Calculated properties

crystal, system, functional, remark, result
CNH2 adsorbed on the Al/Cu-terminated (101) surface of θ-CuAl2, -, r2SCAN+rVV10//rev-vdW-DF2, the same calculation in rev-vdW-DF2 missed its lab check, "reaction energy to form it from the gases CH4, NH3 and H2 2.22 eV"
interstitial H near the interface of SiO2 on relaxed Si0.25Ge0.75(001), "8.6 Å into the Si0.25Ge0.75 from interface 1, bonded to 1 Ge + 1 Si at charge +1, bonded to 1 Si at charge -1, Fermi level at the VBM of Si0.25Ge0.75, against H2 molecules", r²SCAN, one site in one model; not checked against measurements, formation energy (q = +1) 1.28 eV; formation energy (q = 0) 1.65 eV; formation energy (q = -1) 1.57 eV
F on O's site in amorphous In-Ga-Zn oxide (In:Ga:Zn = 2:1:2), "at an O site originally bonded to Ga at 1.78 Å, Ga at 1.91 Å, In at 2.15 Å, Fermi level at the conduction band minimum, against ½F2 and ½O2", DD-PBE0, a learned potential made the glass; not checked against measurements; one site in one model, "defect formation energy, q = +1 -0.97 eV"
V_O near the Al2O3/Si(001) interface, "2.3 Å into the amorphous Al2O3 from interface 2, the lower (001) face of Si against Al2O3, at a site bonded to 3 Al, Fermi level at the VBM of Si, against O2 molecules", r²SCAN, one site in one model; includes a wider rearrangement of the stack; not checked against measurements, formation energy (q = +1) 5.58 eV
adsorbed Hf(NH2)(HF)F3 on Hf/N-terminated HfN(100), -, rev-vdW-DF2, "this method missed its lab check; some starts fell apart, so it may be short-lived", "formation energy ΔEf with respect to solid hafnium and gaseous HF, NH3 and H2 -9.48 eV"
oxygen vacancy in amorphous In–W–O (In:W = 14:1), "mean over sites, Fermi level at the conduction band minimum, against ½O2", r²SCAN, "a learned potential made the glass; not checked against measurements; single trapped electrons weren't searched, and may be lower in hybrids", "defect formation energy, q = +2 2.00 eV"
interstitial fluorine in amorphous indium gallium zinc oxide (In:Ga:Zn = 1:4:1), "at a site where it rests at charge -1 as a fluoride ion, with F bonded to Ga at 1.90 Å, In at 2.19 Å, Fermi level at the conduction band minimum, against ½F2", HSE06 (relaxed in HSE06), a learned potential made the glass; not checked against measurements; one site in one model; includes a lasting rearrangement of the glass, "defect formation energy, q = -1 -3.84 eV"
an O vacancy holding one H in amorphous In-Hf oxide (In:Hf = 5:1), "mean over sites, Fermi level at the conduction band minimum, against ½O2 and ½H2", HISS, a learned potential made the glass; not checked against measurements, "defect formation energy, q = +1 3.61 eV"